DFT results

formula, symmetry, system, functional, thermoelectric power at 600 K and a carrier density of 1e+18 cm⁻³ [μV K⁻¹], thermoelectric power at 600 K and a carrier density of 1e+19 cm⁻³ [μV K⁻¹], thermoelectric power at 600 K and a carrier density of 1e+20 cm⁻³ [μV K⁻¹], thermoelectric power at 600 K and a carrier density of 1e+21 cm⁻³ [μV K⁻¹]
ScCuGe, P-62m, electrons, HSE06 + SOC, -20, -21, -21, -12